| compound | case | functional | remark | net Mo growth per cycle (300 °C) [atoms/nm²] |
|---|---|---|---|---|
| thermal ALD of Mo on Mo(110) from Mo(C6H6)(CO)3, then HI, then H2 | doses: 10 Pa for 2 s then 100 Pa for 10 s then 100 Pa for 10 s, with 5 s purges | a mean-field microkinetic model on r²SCAN+rVV10//rev-vdW-DF2 (worse than guessing on published processes) | this model missed its lab check; the model has no sink for the precursor's carbon, so any that stays limits growth; no growth of Mo, with solid MoC favoured; that may be false, as this functional puts deposition too far uphill; the precursor alone deposits more if its residues can form a compound; a gap in growth may be false, as a full layer can jam in the model | 0.029 |